Calculated properties

crystal; space group; case; functional; remark; result
C2H4 adsorbed on Sc/Si-terminated ScSi(010) (axes c < a < b); -; -; r2SCAN+rVV10//rev-vdW-DF2; the same calculation in rev-vdW-DF2 missed its lab check; "surface binding energy of the adsorbate, E_b (negative if bound) -1.02 eV; formation energy relative to CH4(g) and H2(g) 1.60 eV"
Si3N4 (amorphous, 4.3 NH2 + 4.3 NH per nm²); -; "F atom (in F3Si; bonded to Si; one of 3 alike) of reacted SiF4 (split into F3Si (on N) and F (on Si)), adsorption density 0.86 nm⁻²"; PBEsol ΔSCF on r2SCAN+rVV10 geometries; "not checked against measurements; one small patch, and a learned potential made the glass; the surface is metastable, as it has a lower form; other products may be lower"; F 1s core-level shift with respect to Si-bound F in gaseous SiF4 -3.41 eV
rutile MgF2; P4_2/mnm, tetragonal; interstitial oxygen (O(i)), chemical potentials referenced to the elemental phases; r2SCAN with HSE06 band edges; "a lower state may be missing; not checked against measurements"; "formation energy for E_F in the middle of the band gap 3.58 eV; q minimizing the formation energy E_f(q) at E_F = E_g/2 above the VBM -1 e"
[Ta(C4H2O4)(OH)3(H2O)] dissolved in water; -; "octahedral, singlet, ligand bound by 2 carboxyl O; ligand, in any protonation state: maleate"; B3LYP-D4/C-PCM with 12 explicit outer waters; -; "⟨r(Ta–O_carboxyl)⟩ 2.070 angstrom; mean Ta–O(hydroxo) distance 1.903 angstrom; mean Ta–O(aqua) distance 2.223 angstrom; hydrogen-bond number N_HB (donor: solute, acceptor: outer waters) 5; no. of H-bonds accepted from outer H₂O 5"